Calculated properties

In(C5H7O2)(H2O)4²⁺ (aq), octahedral, singlet, ligand bound by 2 carbonyl O; ligand, in any protonation state: acetylacetonate
functional: B3LYP-D4/C-PCM with no outer waters
remark: a structure keeps a stray imaginary mode
bond length from In to the ligand's carbonyl O: 2.120 Å
shortest In–OH2 bond length: 2.211 angstrom
longest In–OH2 bond length: 2.235 angstrom